Calculated properties

We ran G0W0@ωB97X-D3(BJ)//ωB97X-D3(BJ) on gaseous Rh(EtCp)(C2H4) (name: (ethylcyclopentadienyl)(ethylene)rhodium) (remark: not checked against measurements) and found that its binding energy of occupied level 1 (counted from the highest, with levels of like energy grouped) is 6.8 eV, its binding energy of occupied level 2 (counted from the highest, with levels of like energy grouped) is 7.7 eV, its binding energy of occupied level 3 (counted from the highest, with levels of like energy grouped) is 8.3 eV, its binding energy of occupied level 4 (counted from the highest, with levels of like energy grouped) is 9.2 eV, its binding energy of occupied level 5 (counted from the highest, with levels of like energy grouped) is 10.1 eV and its binding energy of occupied level 6 (counted from the highest, with levels of like energy grouped) is 10.3 eV.

We ran G0W0@ωB97X-D3(BJ)//ωB97X-D3(BJ) on gaseous NMe2 (name: dimethylaminyl radical) (remark: not checked against measurements) and found that its binding energy of occupied level 1 (counted from the highest, with levels of like energy grouped) is 9.9 eV, its binding energy of occupied level 2 (counted from the highest, with levels of like energy grouped) is 10.6 eV, its binding energy of occupied level 3 (counted from the highest, with levels of like energy grouped) is 13.5 eV, its binding energy of occupied level 4 (counted from the highest, with levels of like energy grouped) is 14.0 eV, its binding energy of occupied level 5 (counted from the highest, with levels of like energy grouped) is 14.3 eV and its binding energy of occupied level 6 (counted from the highest, with levels of like energy grouped) is 15.3 eV.

We ran G0W0@ωB97X-D3(BJ)//ωB97X-D3(BJ) on gaseous Ir(Me-amd)2 (name: bis(N,N'-dimethylacetamidinato)iridium) (remark: not checked against measurements) and found that its binding energy of occupied level 1 (counted from the highest, with levels of like energy grouped) is 6.0 eV, its binding energy of occupied level 2 (counted from the highest, with levels of like energy grouped) is 6.2 eV, its binding energy of occupied level 3 (counted from the highest, with levels of like energy grouped) is 6.3 eV, its binding energy of occupied level 4 (counted from the highest, with levels of like energy grouped) is 6.4 eV, its binding energy of occupied level 5 (counted from the highest, with levels of like energy grouped) is 6.8 eV and its binding energy of occupied level 6 (counted from the highest, with levels of like energy grouped) is 7.1 eV.

When gaseous Zr(OMe)4(NHMe2) (name: (dimethylamine)tetramethoxozirconium) is calculated with G0W0@ωB97X-D3(BJ)//ωB97X-D3(BJ) (remark: not checked against measurements), the binding energy of occupied level 1 (counted from the highest, with levels of like energy grouped) is 9.5 eV, the binding energy of occupied level 2 (counted from the highest, with levels of like energy grouped) is 9.9 eV, the binding energy of occupied level 3 (counted from the highest, with levels of like energy grouped) is 10.2 eV, the binding energy of occupied level 4 (counted from the highest, with levels of like energy grouped) is 10.6 eV, the binding energy of occupied level 5 (counted from the highest, with levels of like energy grouped) is 13.5 eV and the binding energy of occupied level 6 (counted from the highest, with levels of like energy grouped) is 14.2 eV.

When gaseous PdOF (name: fluorooxopalladium) is calculated with G0W0@ωB97X-D3(BJ)//ωB97X-D3(BJ) (remark: not checked against measurements), the binding energy of occupied level 1 (counted from the highest, with levels of like energy grouped) is 11.2 eV, the binding energy of occupied level 2 (counted from the highest, with levels of like energy grouped) is 11.8 eV, the binding energy of occupied level 3 (counted from the highest, with levels of like energy grouped) is 12.3 eV, the binding energy of occupied level 4 (counted from the highest, with levels of like energy grouped) is 12.4 eV, the binding energy of occupied level 5 (counted from the highest, with levels of like energy grouped) is 12.9 eV and the binding energy of occupied level 6 (counted from the highest, with levels of like energy grouped) is 13.6 eV.

When gaseous SiMe2I2 (name: diiododimethylsilane) is calculated with G0W0@ωB97X-D3(BJ)//ωB97X-D3(BJ), the binding energy of occupied level 1 (counted from the highest, with levels of like energy grouped) is 9.5 eV, the binding energy of occupied level 2 (counted from the highest, with levels of like energy grouped) is 9.8 eV, the binding energy of occupied level 3 (counted from the highest, with levels of like energy grouped) is 9.8 eV, the binding energy of occupied level 4 (counted from the highest, with levels of like energy grouped) is 10.1 eV, the binding energy of occupied level 5 (counted from the highest, with levels of like energy grouped) is 11.4 eV and the binding energy of occupied level 6 (counted from the highest, with levels of like energy grouped) is 11.8 eV.

We ran G0W0@ωB97X-D3(BJ)//ωB97X-D3(BJ) on gaseous Ga(hfac) (name: (hexafluoroacetylacetonato)gallium) and found that its binding energy of occupied level 1 (counted from the highest, with levels of like energy grouped) is 9.8 eV.

When gaseous HfCp2Cl2 (name: dichlorobis(cyclopentadienyl)hafnium) is calculated with G0W0@ωB97X-D3(BJ)//ωB97X-D3(BJ) (remark: not checked against measurements), the binding energy of occupied level 1 (counted from the highest, with levels of like energy grouped) is 8.7 eV, the binding energy of occupied level 2 (counted from the highest, with levels of like energy grouped) is 9.3 eV, the binding energy of occupied level 3 (counted from the highest, with levels of like energy grouped) is 10.1 eV, the binding energy of occupied level 4 (counted from the highest, with levels of like energy grouped) is 10.6 eV, the binding energy of occupied level 5 (counted from the highest, with levels of like energy grouped) is 11.2 eV and the binding energy of occupied level 6 (counted from the highest, with levels of like energy grouped) is 11.7 eV.

When gaseous OsO2 (name: osmium dioxide) is calculated with G0W0@ωB97X-D3(BJ)//ωB97X-D3(BJ) (remark: not checked against measurements), the binding energy of occupied level 1 (counted from the highest, with levels of like energy grouped) is 10.0 eV, the binding energy of occupied level 2 (counted from the highest, with levels of like energy grouped) is 10.4 eV, the binding energy of occupied level 3 (counted from the highest, with levels of like energy grouped) is 10.7 eV, the binding energy of occupied level 4 (counted from the highest, with levels of like energy grouped) is 10.9 eV, the binding energy of occupied level 5 (counted from the highest, with levels of like energy grouped) is 12.3 eV and the binding energy of occupied level 6 (counted from the highest, with levels of like energy grouped) is 12.7 eV.

We ran G0W0@ωB97X-D3(BJ)//ωB97X-D3(BJ) on gaseous W(CO)4(PH3) (name: tetracarbonyl(phosphine)tungsten) (remark: not checked against measurements) and found that its binding energy of occupied level 1 (counted from the highest, with levels of like energy grouped) is 7.7 eV, its binding energy of occupied level 2 (counted from the highest, with levels of like energy grouped) is 7.8 eV, its binding energy of occupied level 3 (counted from the highest, with levels of like energy grouped) is 11.8 eV, its binding energy of occupied level 4 (counted from the highest, with levels of like energy grouped) is 13.5 eV, its binding energy of occupied level 5 (counted from the highest, with levels of like energy grouped) is 14.1 eV and its binding energy of occupied level 6 (counted from the highest, with levels of like energy grouped) is 14.4 eV.

When gaseous (SiCl3)2O (name: hexachlorodisiloxane) is calculated with G0W0@ωB97X-D3(BJ)//ωB97X-D3(BJ), the binding energy of occupied level 1 (counted from the highest, with levels of like energy grouped) is 12.2 eV, the binding energy of occupied level 2 (counted from the highest, with levels of like energy grouped) is 12.3 eV, the binding energy of occupied level 3 (counted from the highest, with levels of like energy grouped) is 12.4 eV, the binding energy of occupied level 4 (counted from the highest, with levels of like energy grouped) is 13.1 eV, the binding energy of occupied level 5 (counted from the highest, with levels of like energy grouped) is 13.3 eV and the binding energy of occupied level 6 (counted from the highest, with levels of like energy grouped) is 13.6 eV.

When gaseous ZrCl2Br (name: bromodichlorozirconium) is calculated with G0W0@ωB97X-D3(BJ)//ωB97X-D3(BJ) (remark: not checked against measurements), the binding energy of occupied level 1 (counted from the highest, with levels of like energy grouped) is 8.1 eV, the binding energy of occupied level 2 (counted from the highest, with levels of like energy grouped) is 11.4 eV, the binding energy of occupied level 3 (counted from the highest, with levels of like energy grouped) is 12.1 eV, the binding energy of occupied level 4 (counted from the highest, with levels of like energy grouped) is 12.3 eV, the binding energy of occupied level 5 (counted from the highest, with levels of like energy grouped) is 12.6 eV and the binding energy of occupied level 6 (counted from the highest, with levels of like energy grouped) is 12.9 eV.

We ran G0W0@ωB97X-D3(BJ)//ωB97X-D3(BJ) on gaseous TiCl3(NCO) (name: trichloro(isocyanato)titanium) (remark: not checked against measurements) and found that its binding energy of occupied level 1 (counted from the highest, with levels of like energy grouped) is 11.6 eV, its binding energy of occupied level 2 (counted from the highest, with levels of like energy grouped) is 11.9 eV, its binding energy of occupied level 3 (counted from the highest, with levels of like energy grouped) is 12.7 eV, its binding energy of occupied level 4 (counted from the highest, with levels of like energy grouped) is 12.9 eV, its binding energy of occupied level 5 (counted from the highest, with levels of like energy grouped) is 13.2 eV and its binding energy of occupied level 6 (counted from the highest, with levels of like energy grouped) is 13.5 eV.

We ran G0W0@ωB97X-D3(BJ)//ωB97X-D3(BJ) on gaseous Si2Me6 (name: hexamethyldisilane) and found that its binding energy of occupied level 1 (counted from the highest, with levels of like energy grouped) is 9.0 eV, its binding energy of occupied level 2 (counted from the highest, with levels of like energy grouped) is 10.6 eV, its binding energy of occupied level 3 (counted from the highest, with levels of like energy grouped) is 11.0 eV, its binding energy of occupied level 4 (counted from the highest, with levels of like energy grouped) is 13.5 eV, its binding energy of occupied level 5 (counted from the highest, with levels of like energy grouped) is 13.8 eV and its binding energy of occupied level 6 (counted from the highest, with levels of like energy grouped) is 14.3 eV.

When gaseous BH3(OMe2) (name: (dimethyl ether)trihydridoboron) is calculated with G0W0@ωB97X-D3(BJ)//ωB97X-D3(BJ), the binding energy of occupied level 1 (counted from the highest, with levels of like energy grouped) is 10.8 eV, the binding energy of occupied level 2 (counted from the highest, with levels of like energy grouped) is 11.1 eV, the binding energy of occupied level 3 (counted from the highest, with levels of like energy grouped) is 12.5 eV, the binding energy of occupied level 4 (counted from the highest, with levels of like energy grouped) is 13.8 eV, the binding energy of occupied level 5 (counted from the highest, with levels of like energy grouped) is 14.8 eV and the binding energy of occupied level 6 (counted from the highest, with levels of like energy grouped) is 15.4 eV.

When gaseous [GaH3]2 (name: gallium trihydride dimer) is calculated with G0W0@ωB97X-D3(BJ)//ωB97X-D3(BJ), the binding energy of occupied level 1 (counted from the highest, with levels of like energy grouped) is 11.3 eV.